Computed values

| Formula | Space group | System | Functional | Remark | Defect formation enthalpy ΔH_f [eV] |
|---|---|---|---|---|---|
| monoclinic Al7InPAs7 | Cm, no. 8 | In_{Al}^{0} center (site 2 of 5), 32-site supercell, all Δμ = 0 relative to the elemental phases | r2SCAN | - | 0.68 |
| Ga3AlAs4 | P3m1 | neutral Al-on-Ga antisite (site 3 of 6), 48-atom cell, from the pure elements | r2SCAN | - | -0.36 |
| MnPd3 | P63/mmc | neutral Pd-on-Mn antisite, 24-atom cell, Pd-rich | PET-OMat-S (machine-learned potential) | - | 0.00 |
| orthorhombic Y2Sc5GaN8 (yttrium scandium gallium nitride) | C222, no. 21 | v_{Sc}^{0} center (site 1 of 4), 32-site supercell, all Δμ = 0 relative to the elemental phases | r2SCAN+D3(BJ) | - | 9.20 |
| Hf2NbTe6 (hafnium niobium telluride) | - | v_{Te}^{0} center (next to 3 Hf) in a sheet, 27-site supercell, all Δμ = 0 relative to the elemental phases | PBEsol | - | 2.33 |
| Ca3Pd2Sn3 | P-1 | neutral Sn vacancy (3-fold site), 32-atom cell, from the pure elements | vdW-DF3-opt2 | doubtful: it includes the strain energy of another functional's geometry | 2.26 |
| tetragonal Pt-Pd-Cu compound PtPdCu6 | P4/mmm, no. 123 | Pd_{Pt}^{0} center, 32-site supercell, all Δμ = 0 relative to the elemental phases | SevenNet-l3i5 (machine-learned potential) | - | 0.19 |
| Hf5MoN6 | P-6m2 | neutral Hf vacancy (site 3 of 3), 48-atom cell, from the pure elements | HSE06 | doubtful: it includes the strain energy of another functional's geometry | 1.86 |